| Compound | Symmetry | Theory | Rise of pressure for each kelvin at fixed volume and 300 K by a learned potential [MPa/K] |
|---|---|---|---|
| YbAuCd | P-62m | PET-OMat | 3.04 |